Simulation summary

At the PET-MAD-S 1.6+D3(BJ) (machine-learned potential) level, AsIn7P3Sb3 (space group R3m, No. 160) shows a heat of formation of -0.25 eV per atom.
At the DFT-r2SCAN level, OTa6 (space group C2/m, No. 12) (at 10 GPa) (remark: without LO-TO splitting) shows a top zone-centre optical mode of 685 cm⁻¹.
According to N12, Hf2SnSb3 (space group P-4m2) (+2.25% biaxial strain in the (100) plane) has an atomic volume of 23.1 A^3/atom.
According to DFT-r2SCAN, Pd6SbTa (space group P4/mmm, No. 123) has a phonon-limited basal-plane resistivity at 300 K of 32.70 uOhm cm, a c-axis ρe-ph at 300 K of 41.53 uOhm cm, an electron-phonon coupling constant λ of 0.295 and an electron mean free path at 300 K of 5.910 nm.
At the DFT-PBEsol level, GeO4Si (space group P21212, No. 18) shows a heat of formation of -2.20 eV per atom.
According to DFT-r2SCAN, PdRu (space group P4/nmm, No. 129) has an atomic volume of 14.2 A^3/atom.
At the DFT-r2SCAN level, SnSiO4 (space group I-4) shows a lowest zone-center optical phonon frequency (negative if imaginary) of 121.7 cm⁻¹.
At the WC level, CdFePt2 (space group P4/mmm, No. 123) shows a mean density of states in a window of roughly ±0.2 eV centred on EF of 0.647 states/eV per atom, a mean Fermi velocity ⟨vF⟩ of 4.394 10⁵ m/s, a spin polarisation in the vicinity of the Fermi level of -63.09 % and a largest single-site spin moment (m_max) of 3.103 μB.
According to r2SCAN+SOC, Fe2P-type GePd2 (+1% biaxial strain in the (0001) plane) has a calculated bandgap of 0.00 eV.
According to DFT-PBEsol, Pb2Rh (space group I4/mcm, No. 140) has a mean density of states in a window of roughly ±0.2 eV centred on EF of 0.520 states/eV per atom.
At the optB88-vdW+U level, Hg3Mg3O8Zn2 (space group P4mm, No. 99) shows a mean density of states in a window of roughly ±0.4 eV centred on EF of 0.075 states/eV per atom.
At the MACE-MPA-0 (machine-learned potential) level, LaNi2ScSn2 (space group P-3m1, No. 164) (+0.75% shear strain between [11-20] and [0001]) shows a strain energy per atom of 0.144 meV per atom and a shear stress of 0.295 GPa.